Compound & System & Functional & Remark & Result \\
\hline
the aqueous cleavage of the Ti-N bond of Ti(OOH)(OH)2-NHTi(OH)3 (a cluster model of titanium nitride in peroxide) by H2O2 (keeping its O-O bond) & 3 further explicit waters, etchant at 1 mol/L, a path on which the metal first binds the new group & r2SCAN-D4/SMD//B3LYP-D4 & this method missed its lab check; the change with temperature is unreliable; the metal has fewer neighbors than in many solids, so may react far more easily than its film; the metal may hold too few waters; ωB97M-V's barriers on metals are below measured ones; forms with a further bridge, which can be much lower, were left out & decadic logarithm of the Eyring–Polanyi rate per bond in s⁻¹ at 80 °C with etchant at 1 mol dm⁻³ 2.7 \\
the aqueous cleavage of the Si-N bond of Si(NHSiH3)2F-NHSiH3 (a cluster model of silicon nitride) by H2PO4⁻ & 3 further explicit waters, etchant at 1 mol/L, associative path & ωB97M-V/C-PCM//B3LYP-D4 & this method missed its lab check; the change with temperature is unreliable; ωB97M-V's Si-N barriers are far below those from measured etch rates & decadic logarithm of the Eyring–Polanyi rate per bond in s⁻¹ at 80 °C with etchant at 1 mol dm⁻³ 5.7; decadic logarithm of the Eyring–Polanyi rate per bond in s⁻¹ at 160 °C with etchant at 1 mol dm⁻³ 5.1 \\